## zinc-blende SiGe, V$_\text{Si}$–B$_\text{Ge}$, an ordered alloy, charge 0, C3v symmetry, local vibrational mode: the 2nd highest of 3, in a phonon gap
DFT (r2SCAN) results
remark: may depend on the cell's size and k-points
vibration angle of the defect's B atom from a ⟨111⟩ direction: 1 deg